Formula	Symmetry	System	Method	Remark	Result
Co3IrAl2Ga2	Pmmm	-	optB86b-vdW	doubtful: it includes the strain energy of another functional's geometry	formation energy referenced to the Pmmm phases of Co3IrAl4 and Co3IrGa4 3.269 meV atom⁻¹
Cu3VS3Se	R3m	Br substituting for S, 1 in 12	hybrid DFT (HSE06)	-	calculated largest Eg near the Fermi energy 1.625 eV; calculated energy gap between occupied and unoccupied states 1.625 eV; total magnetic moment per cell 1 μB; largest local spin magnetic moment μ_spin 1.035 μB
InGeTe3	-	freestanding sheet	hybrid DFT (HSE06)	-	ionization energy 5.72 eV
K2AgNiBr6	R-3	-	SevenNet-0 (machine-learned potential)	-	volume 29.2 A^3/atom